tetragonal Al2Rh2La (I4/mmm); DFT (r2SCAN); bandwidth of hyperbolic dispersion: 0.00 eV; average imaginary part of the interband relative permittivity (800–2500 nm): 44
rhombohedral SnInTe2 (R-3m); r2SCAN+rVV10; absorption cross section per unit volume of a small sphere in water from 400 to 700 nm: 10 μm²/μm³; absorption cross section per unit volume of a small sphere in water from 700 to 1350 nm: 5.0 μm²/μm³
tetragonal CuPd14Ta (P4/mmm); DFT (r2SCAN); Ta-5d N(E_F) per eV per Ta atom: 0.23; Pd-4d N(E_F) per eV per Pd atom: 0.84; Cu-3d N(E_F) per eV per Cu atom: 0.14
Rb3Dy3HfSe8 (R-3m); r2SCAN+rVV10; formation energy: -1.94 eV per atom
monoclinic ScTl3S3 (P21/m); r2SCAN+rVV10 shifted to the HSE06 gap; theoretical energy difference ΔE (absorption onset minus band gap): 1.27 eV; photon energy at which the direct absorption coefficient reaches 10 μm⁻¹: 2.58 eV; direct contribution to the absorption coefficient at 589 nm: 0.061 per μm; ideal PCE at 0.5 μm absorber thickness (direct transitions only): 5.8 %
tetragonal TaIn2Cl6 (I4/mmm); r2SCAN+rVV10; effective mass of electrons: 1.80 m0
tetragonal Zn3Pt4MgBa2 (P-4m2); DFT (r2SCAN); resistivity × MFP, worst axis: 32.7 ×10⁻¹⁶ Ω m²
Mg2NiIr3Si4 (P-4m2); DFT (r2SCAN) (remark: metallic, and in good metals electrons carry most of the heat); Pugh's ratio B/G: 3.20; longitudinal speed of sound: 5.24 km s⁻¹; sound velocity v_T (shear mode): 2.46 km s⁻¹; average sound velocity: 2.77 km s⁻¹; Debye temperature θ_D: 334 K; κ_ph,min: 0.92 W/m·K
Y4Mg5Ag (C2/m); DFT (r2SCAN); number of electrons in occupied 4d states per Y atom: 2.5; barycentre of the filled part of the Y 4d band referenced to the Fermi energy: -1.23 eV; number of electrons in occupied 4d states per Ag atom: 9.8; barycentre of the filled part of the Ag 4d band referenced to the Fermi energy: -4.99 eV
monoclinic YSiF7 (P21); DFT (r2SCAN); splitting of the top two valence bands: 0.00 eV
Ca6RhTe2 (P-62m); r2SCAN+rVV10; formation energy: -0.89 eV per atom
monoclinic TlCsGeOS2 (C2/m); r2SCAN+rVV10; number of electrons in occupied 5p states per Cs atom: 5.9; DOS-weighted average of E − E_VBM over occupied Cs 5p states: -7.63 eV; number of electrons in occupied 6s states per Tl atom: 1.9; DOS-weighted average of E − E_VBM over occupied Tl 6s states: -3.83 eV; number of electrons in occupied 6p states per Tl atom: 0.8; DOS-weighted average of E − E_VBM over occupied Tl 6p states: -2.09 eV
monoclinic La5SrSe6 (C2/m); r2SCAN+rVV10; C46: 28.1 GPa
hexagonal Ti6Ge2Sb (P-62m); DFT (r2SCAN); minimum titanium–germanium bond distance d_min: 2.58 angstrom; minimum titanium–antimony bond distance d_min: 2.64 angstrom
tetragonal Cd2PuLaSb2O2 (P4mm); DFT (r2SCAN); m*_DOS (electrons): 10 m0; conduction-band effective DOS at 300 K: 8.4e+20 cm⁻³; CB1–CB2 separation within the CBM spin channel: 0.06 eV; m_h: 0.46 m0; hole density-of-states effective mass: 2.9 m0; 300 K effective density of valence-band states N_V: 1.3e+20 cm⁻³
Ca2Pd6BiSb (C2/m); DFT (r2SCAN); density of states at the Fermi level: 0.27 per eV per atom
cubic HfCoSr2O6 (Fm-3m); r2SCAN+U; total magnetic moment per atom: 0.00 Bohr magnetons per atom
rhombohedral ZnNi8Zr3 (R3m); DFT (r2SCAN); number of electrons in occupied 4d states per Zr atom: 3.2; barycentre of the filled part of the Zr 4d band referenced to the Fermi energy: -2.81 eV; number of electrons in occupied 3d states per Ni atom: 8.8; barycentre of the filled part of the Ni 3d band referenced to the Fermi energy: -2.24 eV; number of electrons in occupied 3d states per Zn atom: 9.9; barycentre of the filled part of the Zn 3d band referenced to the Fermi energy: -7.52 eV
Ca2GeSe4 (Ama2); DFT (r2SCAN); non-SOC r2SCAN band gap: 1.96 eV
rhombohedral Rh3MgSi7 (R-3c); DFT (r2SCAN); unscreened Drude ħω_p: 3.01 eV; lowest principal unscreened plasma frequency: 2.94 eV; lowest bulk plasmon energy: 20.28 eV; solar absorptance α_s (opaque): 51 %; visible light transmission (VLT) through a 10 nm film: 23 %; bandwidth of hyperbolic dispersion: 0.00 eV
rhombohedral Mn4PbS8 (R-3m); DFT (r2SCAN); total magnetic moment per atom: 1.08 Bohr magnetons per atom
monoclinic TiTe3 (titanium tritelluride) (P21/m); r2SCAN+rVV10; imaginary part of the interband dielectric function at 3 eV: 18; imaginary part of the interband dielectric function at 5 eV: 5.2
tetragonal VCs3OF5 (I4mm); r2SCAN+U; formation energy: -3.01 eV per atom
tetragonal Pd9MnHf2 (P4/mmm); DFT (r2SCAN); atomic volume: 15.5 Å3/atom
tetragonal MnTl2F4 (I4/mmm); r2SCAN+U; formation energy: -2.37 eV per atom
trigonal Al3Ru4Sc2 (P-3m1), ruthenium-99 Mössbauer spectra; DFT (r2SCAN); mean IS (vs. metallic Ru): -0.28 mm/s
triclinic Nb3ScBi6O18 (P1); DFT (r2SCAN); bulk modulus K: 69 GPa
cubic Mg3PbRb4F12 (Im-3m); DFT (r2SCAN); Mg quadrupolar asymmetry parameter η_Q: 0.00; Mg quadrupolar coupling magnitude: 12.1 MHz; maximum magnesium nuclear quadrupole resonance (NQR) frequency: 3.63 MHz
hexagonal Y5Sb3S (P63/mcm); r2SCAN+rVV10; formation energy: -1.49 eV per atom
monoclinic Pd2Rh2Fe5 (C2/m); DFT (r2SCAN); μ_0M_s: 1.71 T; spin polarization P at the Fermi energy: -60 %
tetragonal W2YSi2 (I4/mmm); DFT (r2SCAN); plasma energy: 4.36 eV; Fermi-surface rms average of v_F: 4.38 ×10⁵ m/s; interconnect figure of merit ρλ: 12.3 ×10⁻¹⁶ Ω m²; ω_p,min: 4.21 eV; ω_p,max: 4.44 eV; ρλ product along the best axis: 11.3 ×10⁻¹⁶ Ω m²
Sr2La4Mg2RuO12 (I4/mmm); DFT (r2SCAN) (remark: metallic, and in good metals electrons carry most of the heat); Pugh's ratio B/G: 1.73; longitudinal speed of sound: 6.42 km s⁻¹; sound velocity v_T (shear mode): 3.67 km s⁻¹; average sound velocity: 4.08 km s⁻¹; Debye temperature θ_D: 509 K; κ_ph,min: 1.3 W/m·K